## BeGe₂N₄Zn (I4̄, no. 82), O substituting for N (O_{N})
r²SCAN with HSE06 band edges results
number of unpaired electrons (q = +1): 0.00
number of unpaired electrons (q = 0): 1
number of unpaired electrons (q = -1): 0.00

## B₂MgNi₃ (P6₄22, no. 181), dilute limit of Co doping
r2SCAN meta-GGA results
remark: it replaces Ni; with a chemical potential of -0.6 eV for the replaced atom
enthalpy of dissolution of the solute from its elemental form: -0.35 eV

## Mo2SeS3 (P3m1), Se on Mo's site, site 1b at 1/3 2/3 0.49
r²SCAN+rVV10 with HSE06 band edges results
number of unpaired electrons (q = +1): 1
number of unpaired electrons (q = 0): 0.00
number of unpaired electrons (q = -1): 1

## CaO₄Zn₃ (Cm, no. 8), Li substituting for Zn (Li_{Zn}), 2a position with (x, y, z) = (0.24, 0, 0.89)
r²SCAN with HSE06 band edges results
number of unpaired electrons (q = +1): 0.00
number of unpaired electrons (q = 0): 1
number of unpaired electrons (q = -1): 0.00